Calculated properties

Formula; Symmetry; System; Functional; Energy of substitution [eV]
Ba3Pd7Ag2; C2/m; Zn substituting for Ag, 1 in 6; hybrid DFT (HSE06); -0.7